{"compound": "aqueous-phase [Cd(H2O)7]2+", "system": "capped trigonal prismatic, singlet", "method": "ωB97M-V/SMD//B3LYP-D4 with no outer waters", "intrinsic atomic orbital charge on Cd [e]": 1.61, "mean intrinsic atomic orbital charge per water ligand [e]": 0.06, "intrinsic atomic orbital charge on the most positive H [e]": 0.429}